Calculated properties

crystal	symmetry	theory	states at the Fermi level per eV per atom of its element (Sc 3d)	states at the Fermi level per eV per atom of its element (Ir 5d)	states at the Fermi level per eV per atom of its element (Ga 4s)	states at the Fermi level per eV per atom of its element (Ga 4p)	states at the Fermi level per eV per atom of its element (Si 3p)
hexagonal Sc3IrGa3Si2	No. 189	r2SCAN meta-GGA	0.45	0.17	0.011	0.11	0.060